According to r2SCAN+rVV10, the reaction Ta-N + NH3 → Ta-NH2 + H-N of one molecule with one Ta-N bond in a-Ta3N5 (at one 2.08 Å bond picked as typical, with the attacked Ta bonded to 6 N, and the leaving N to 4 Ta at angles of 99°, 103° and 110° to the bond, in the product) (remark: a learned potential made the glass; other bonds change too; the molecule splits at another bond first; the attacked bond doesn't fully break; the search may have missed a lower form) has a Bader effective charge of the Ta being attacked of 2.58 e, an atoms-in-molecules (AIM) net charge of the leaving nitrogen of -1.52 e, an atoms-in-molecules (AIM) net charge of the molecule's nitrogen of -1.50 e and a Bader charge q(H) of the transferred atom of 0.44 e.